First-principles data

Compound	Space group	Case	Functional	Remark	Result
La4AlSi3	Pmm2	(001) surface, ending in La over Si, Si, La and La and, on the other side, ending in La over Al	r²SCAN	-	mean surface energy 0.66 J/m²; mean tensile surface stress averaged over directions 1.2 N/m
Ca3Al2O6	I4/mmm	interstitial Ca	r2SCAN with HSE06 band edges	further charges may be stable	zero phonon line (hole capture at charge +1) 3.31 eV; relaxation energy (hole capture at charge +1) 1.37 eV; mean phonon energy (hole capture at charge +1) 72 meV; lower bound on the Huang Rhys factor (hole capture at charge +1) 19.1; classical barrier to nonradiative capture (hole capture at charge +1) 0.69 eV; emission peak if radiative (hole capture at charge +1) 1.94 eV
(SiₓGe₁₋ₓ)₂ON₂ (x = 0.25)	Cmc2₁, orthorhombic	disordered solid solution	r²SCAN	-	volume 13.3 Å³/atom
Y6AsP2Te3	C2/m	(001) surface, ending in half a plane of Te over 3 Y	r2SCAN+rVV10	-	outer atoms move out from slab middle (Te) -0.02 Å